crystal  theory  remark  P_Ru–V_Ru pair migration barrier along [1-210] [eV]  P_Ru–V_Ru pair migration barrier along [10-1-2] [eV]  E$_{m}$(P_i) along [1-210], interstitial or interstitialcy [eV]  E$_{m}$(P_i) along [10-1-2], interstitial or interstitialcy [eV]
P diffusion along the (10-11)[1-210] symmetric tilt grain boundary in hcp Ru  PBEsol  the same calculation in r2SCAN missed its lab check  2.16  2.60  1.40  2.67